[r²SCAN] tin disulfide (space group #166): calculated lowest direct band-gap energy E_dir = 2.006 eV; vs lab value: SnS2 (CdI2 type, P-3m1): smallest direct gap 2.88 eV (single crystal, forbidden direct transitions, optical absorption)
[SevenNet-l3i5 (machine-learned potential)] K2Li2RhO4 (space group #12): volume per atom = 13 Å^3/atom
[PET-OMat-S (machine-learned potential)] ZrPdSi (space group #189): bulk modulus = 150 GPa
[r²SCAN] Sc4CoPt2Pd (space group #166): density of electronic states g(E) within roughly 0.2 eV on either side of the Fermi level = 0.571 states/eV per atom
[PBEsol] CuTaF6 (space group P42/mcm): bulk modulus = 50 GPa
[PET-OMat-S (machine-learned potential)] Mo5Ga2C3 (space group #166): volume per atom = 13 Å^3/atom
[r²SCAN] aluminum tetraoxycarbide (space group #36), +1.5% strain along the [001] axis, no transverse cell relaxation: strain energy per atom = 1.727 meV/atom, σ_uniaxial (tensile > 0) = 3.289 GPa
[LDA] GaAl2Sb3 (space group #156), ordered P3m1 structure with 33% unlike-atom pairs (remark: doubtful: it includes the strain energy of another functional's geometry): enthalpy of formation = -0.1 eV per atom